First-principles data

crystal & symmetry & theory & atomic volume [A^3/atom] \\
\hline
LuC & Fm$\bar{3}$m & r²SCAN & 14.7 \\